We ran HSE06+BSE on ordered Mg₀.₇₅Zn₀.₂₅O (C2/m) and found that its electron–hole binding energy of the lowest direct excitonic state is 0.642 eV and its refractive index at λ = 589 nm from the Bethe–Salpeter equation is 1.859.

When AgTlGeF₆ (P312) is calculated with HSE06+BSE, the electron–hole binding energy of the lowest direct excitonic state is 2.460 eV and the refractive index at λ = 589 nm from the Bethe–Salpeter equation is 1.659.